First-principles data

With HISS, we obtain for K2Li2SeTe (P4mm) (-2.4% uniaxial strain along [110]) a theoretical band gap of 3.58 eV.
With HISS, we obtain for WNi8 (I4/mmm) a theoretical band gap of 0.00 eV.
Calculations on MoV2 (Fd-3m) with LAK yield a theoretical band gap of 0.00 eV.
With PBEsol, we obtain for LaCuSb (P-6m2) a theoretical band gap of 0.00 eV.
With rev-vdW-DF2, we obtain for Ce2N2Se (P-3m1) a theoretical band gap of 0.62 eV.
With mBJ, we obtain for TaNbAsP (Pc) (+1% isotropic strain within the (010) plane) a theoretical band gap of 0.00 eV.
With B3LYP, we obtain for CuInSe2 (P-4m2) (ε_biax = +3% in the (001) plane, all other strains zero) (remark: doubtful: the run may have ended in a false, metastable or unconverged electronic or spin state) a theoretical band gap of 0.00 eV. In experiments on unstrained CuInSe2 (chalcopyrite, I-42d), the band gap is 1.02 eV (approximate).
With r2SCAN, we obtain for NaLiHg2I6 (Cm) a theoretical band gap of 1.83 eV.
With HSE06, we obtain for AgPbSeF (P4/nmm) a theoretical band gap of 1.99 eV.
With HSE12s, we obtain for Mg2ZnAs2 (P3m1) (-1.5% biaxial strain in the (0001) plane) a theoretical band gap of 1.22 eV.
With HSEsol, we obtain for CaNiS2 (Cmcm) (remark: doubtful) a theoretical band gap of 0.61 eV.
With B3LYP, we obtain for NaAgZnSnS4 (I-4) a theoretical band gap of 2.19 eV.